Calculated properties

[HSE06] FeGaAl (I4mm, tetragonal), 6 GPa: computed band-gap energy = 0.98 eV